Crystal	System	Method	Remark	Core-level Mo 3d5/2 binding energy (from the Fermi level, calibrated to one measured line) [eV]	Core-level Mo 3d5/2 binding-energy shift (relative to the substrate's own line) [eV]
O(2×1)/Mo(110) with threefold-hollow adsorption at θ_O = 0.5	surface Mo atom (bonded to O and 10 Mo, and to C and In of the adsorbate; 1.1 Å below the adsorbate-free surface's top heavy atom) beside reacted InMe3 (split into CH3In (on Mo) and 2 × CH3 (on Mo)), adsorption density 0.89 nm⁻²	RPBE ΔSCF on r2SCAN+rVV10 geometries	its lab check passed, but had no case like this; other products may be lower	228.04	0.15